First-principles data

4H-SiC, As_i, 4H host, orientation-averaged, defect in the +5 charge state, scattering by free electrons and holes omitted; r²SCAN + T-matrix and Boltzmann transport (remark: this method missed its lab check on dopants that give free carriers; the defect's scattering is probably a little low); threshold defect concentration (lowering the lattice thermal conductivity at 300 K by 10%) 3.1e+18 cm⁻³; threshold defect concentration (lowering the lattice thermal conductivity at 300 K by 50%) 4.9e+19 cm⁻³